With r2SCAN+rVV10, we obtain for a neutral oxygen vacancy defect (VO) (5-fold site) in TaK3O8 in I-42m (24-atom supercell, referenced to the pure elements) (remark: doubtful: it includes the strain energy of another functional's geometry) a formation energy of 0.1 eV.
With DFT (PBEsol), we obtain for the (001) face of m-HfO2 (10.5 Å thick) (remark: doubtful: a label or description may not fit the structure that was computed) an ionization potential of 7.2 eV.
With PBE+D3(BJ), we obtain for a neutral Mo-on-Re antisite in MoReS4 in Pmma (24-atom cell) an electronic density of states near the Fermi level (within about 0.4 eV) of 0.367 states/eV per atom.
With DFT-LDA, we obtain for a neutral sodium vacancy defect (VNa) in Al2LiNaSe4 in C222_1 (32-atom supercell, referenced to the pure elements) (remark: doubtful: it includes the strain energy of another functional's geometry) a formation energy of 3.3 eV.
With r2SCAN meta-GGA, we obtain for the (010) surface of Mo3Al in Immm (4.4 Å film) a work function Φ of 4.8 eV.
With DFT-LDA, we obtain for sulfur at the selenium position (S_Se) in VWSe2Te2 in P-6m2 (1 of 8 replaced) (remark: doubtful: it includes the strain energy of another functional's geometry) a ΔE_sub of -0.7 eV.
With SCAN, we obtain for a 2D sheet of monoclinic CrCl3 (2L) an ionization potential of 7.5 eV.
With DFT-LDA, we obtain for Na4MgTe2Cl2 in I4/mmm a lowest zone-center optical phonon frequency (negative if imaginary) of 49.87 cm-1.